First-principles data

When HfMoAs4 (space group Cm) is calculated with r2SCAN+rVV10, the net moment is 0.00 μB per atom.

When sodium antimony hexafluoride (space group R-3) is calculated with r2SCAN, the calculated least direct gap is 6.36 eV.

We ran r2SCAN with spin-orbit coupling on NaMgAs (space group P4/nmm) and found that its band gap with spin-orbit coupling in r2SCAN is 1.66 eV.

We ran r2SCAN+rVV10 on Rb2HgTe2 (space group C2/m) and found that its lowest optical vibration at Γ is 14 cm⁻¹ and its highest vibration at Γ, with the longitudinal shift is 216 cm⁻¹.

When BaRu2P2 (space group I4/mmm) is calculated with PBEsol, the resistivity at 300 K is 19.7 μΩ cm.

We ran r2SCAN with spin-orbit coupling on defect chalcopyrite zinc indium telluride and found that its split-off energy of the valence edge in r2SCAN is 0.808 eV, its spin splitting at the valence edge in r2SCAN is 2 meV, its Rashba coefficient of the valence edge in r2SCAN is 0.21 eV Å, its spin splitting at the conduction edge in r2SCAN is 2 meV and its Rashba coefficient of the conduction edge in r2SCAN is 0.28 eV Å.

When Ra3SnS4 (space group R3m) is calculated with r2SCAN+rVV10, the volume is 33.8 Å³ per atom.

When TaWAl6 (space group P4/mmm) (wavelength: 633, thickness: 10) is calculated with r2SCAN, from the optical spectrum, the plasma energy of the free electrons is 3.51 eV.